Task: estimate the rVV10 result for Fe1 Pb2 Rh4 Zn1 (#123).
Answer: elastic stiffness constant C13 129.9 GPa, elastic stiffness constant C33 180.3 GPa, elastic stiffness constant C44 47.09 GPa, maximum local spin moment 3.165 μB, MAE (positive for easy axis) -0.123 meV per atom and K_u -1.192 MJ/m³